Calculated properties

According to r²SCAN, a gallium vacancy near the interface of an Al2O3 layer on the Ga-terminated GaAs(001) surface (site 3.2 Å inside GaAs from interface 1, where the upper (001) face of GaAs, terminated by cations, meets Al2O3, with 4 As nearest neighbours) (remark: one site in one model; shallow levels aren't counted; includes a wider rearrangement of the stack; the defect moves or rebonds away from this site) has a lowest-energy charge state with the Fermi level at the GaAs valence band edge of 3 e and a stable charge q at the GaAs conduction-band edge Fermi level position of -3 e.
At the HISS level, a Ga vacancy near the HfO2/GaAs(110) interface (at 1.1 Å into GaAs off interface 2, the GaAs (110) lower face bordering HfO2, with bonds to 3 As and 1 O) (remark: one site in one model; shallow levels aren't counted; includes a wider rearrangement of the stack; the defect moves or rebonds away from this site) shows a lowest-energy charge state with the Fermi level at the GaAs valence band edge of 0.00 e and a stable charge q at the GaAs conduction-band edge Fermi level position of -3 e.